{"compound": "low-density a-InGaZnO4 model with ρ = 5.53 g·cm⁻³", "system": "O atom (bonded to 1 In, 2 Ga and 1 Zn at 1.84 to 2.41 Å), defect-free, melt-quenched sample 1", "method": "r²SCAN", "remark": "such values missed their lab check; a learned potential made the glass", "¹⁷O quadrupole coupling constant (C_Q) [MHz]": -3.48, "quadrupolar asymmetry": 0.54}